Simulation summary

r2SCAN meta-GGA gives the Nb-Ir compound NbIr in P2/m a density of 14.87 g/cm^3, an average nearest-neighbor distance ⟨dNN⟩ of 2.761 Å, an a-axis length of 4.879 Å, a unit-cell parameter b of 2.845 Å, a c-axis length of 7.120 Å and a β angle of the conventional unit cell of 104.8 deg. When NbIr (L1_0, P4/mmm) is measured, the density is 15.2 g/cm³. HSE06+D3 predicts that n-butane (C4H10) (biaxially strained by -1.2% in the (001) plane) has a density of 0.907 g/cm^3, an average nearest-neighbor distance ⟨dNN⟩ of 1.093 Å, a smallest first-neighbour distance of carbon of 1.091 Å and a longest C–X distance (X = first-shell neighbor) of 1.096 Å. GGA-PBEsol predicts that Mg3BeZn2S6 in Cm has a density of 2.818 g/cm^3, an average nearest-neighbor distance ⟨dNN⟩ of 2.281 Å, an a-axis length of 14.22 Å, a unit-cell parameter b of 3.812 Å, a c-axis length of 9.108 Å and a β angle of the conventional unit cell of 104.9 deg. GGA-PBEsol gives ScCl3 in P63/m a density of 2.306 g/cm^3, an average nearest-neighbor distance ⟨dNN⟩ of 2.496 Å, an a-axis length of 8.706 Å, a c-axis length of 3.320 Å and an average distance from the Sc site to its 9 nearest neighbors of 2.828 Å. Experiment gives ScCl3 (D0_5 type, R-3) a density of 2.39 g/cm³. r2SCAN meta-GGA predicts that the zirconium titanium silicide Zr2Ti2Si3 in C2/m has a density of 5.057 g/cm^3, an average nearest-neighbor distance ⟨dNN⟩ of 2.611 Å, an a-axis length of 9.969 Å, a unit-cell parameter b of 3.664 Å, a c-axis length of 7.029 Å and a β angle of the conventional unit cell of 112.0 deg. GGA-PBEsol predicts that the scandium aluminum indium nitride Sc2Al3InN6 in P1 has a density of 4.123 g/cm^3, an average nearest-neighbor distance ⟨dNN⟩ of 1.948 Å, an a-axis length of 5.613 Å, a unit-cell parameter b of 5.660 Å, a c-axis length of 5.682 Å and an average distance from the Sc site to its 4 nearest neighbors of 2.086 Å. r2SCAN meta-GGA predicts that the tantalum lead carbide Ta5Pb2C3 in R-3m has a density of 14.77 g/cm^3, an average nearest-neighbor distance ⟨dNN⟩ of 2.366 Å, an a-axis length of 3.227 Å, a c-axis length of 50.67 Å and an average distance from the Pb site to its 12 nearest neighbors of 3.148 Å. r2SCAN meta-GGA predicts that the barium platinum oxide BaPtO3 in P6_3/mmc has a density of 8.251 g/cm^3, an average nearest-neighbor distance ⟨dNN⟩ of 2.195 Å, an a-axis length of 5.675 Å, a c-axis length of 5.491 Å and an average distance from the Pt site to its 6 nearest neighbors of 2.033 Å. r2SCAN meta-GGA gives Sr2Pd4ZnPb3 in P-4m2 a density of 8.969 g/cm^3, an average nearest-neighbor distance ⟨dNN⟩ of 2.865 Å, an a-axis length of 4.746 Å, a c-axis length of 10.58 Å and a mean first-shell distance at the Pb site of 2.711 Å. r2SCAN meta-GGA predicts that the Zr-Sc-Ru compound ZrScRu in Pmmm has a density of 6.853 g/cm^3, an average nearest-neighbor distance ⟨dNN⟩ of 2.845 Å, an a-axis length of 4.589 Å, a unit-cell parameter b of 4.604 Å, a c-axis length of 10.88 Å and a mean first-shell distance at the Zr site of 3.030 Å. r2SCAN meta-GGA gives the silver aluminum telluride AgAlTe2 in Cm a density of 5.184 g/cm^3 and an average nearest-neighbor distance ⟨dNN⟩ of 2.629 Å. r2SCAN meta-GGA gives Rh3Pt2 in R-3m a density of 16.09 g/cm^3, an average nearest-neighbor distance ⟨dNN⟩ of 2.687 Å, an a-axis length of 2.726 Å, a c-axis length of 33.62 Å and an average distance from the Pt site to its 12 nearest neighbors of 2.766 Å. r2SCAN meta-GGA predicts that Hg4STe3 in P-43m (biaxially strained by +0.75% in the (001) plane) has a density of 7.607 g/cm^3, an average nearest-neighbor distance ⟨dNN⟩ of 2.709 Å, a smallest first-neighbour distance of sulfur of 2.632 Å, a longest S–X distance (X = first-shell neighbor) of 2.632 Å and an out-of-plane strain normal to (001) of -1.129 %. GGA-PBEsol gives the erbium copper arsenide ErCu2As2 in P-3m1 a density of 8.253 g/cm^3, an average nearest-neighbor distance ⟨dNN⟩ of 2.492 Å, an a-axis length of 3.999 Å, a c-axis length of 6.454 Å and an average distance from the Er site to its 6 nearest neighbors of 2.858 Å. r2SCAN meta-GGA gives the iron tin silicide Fe10SnSi in C2/m a density of 7.909 g/cm^3, an average nearest-neighbor distance ⟨dNN⟩ of 2.455 Å, an a-axis length of 8.290 Å, a unit-cell parameter b of 8.352 Å, a c-axis length of 4.744 Å and a β angle of the conventional unit cell of 115.6 deg. GGA-PBEsol gives the Ni-Ag-Cu compound Ni6AgCu in C2/m a density of 9.649 g/cm^3, an average nearest-neighbor distance ⟨dNN⟩ of 2.449 Å, an a-axis length of 7.943 Å, a unit-cell parameter b of 3.548 Å, a c-axis length of 7.140 Å and a β angle of the conventional unit cell of 116.4 deg.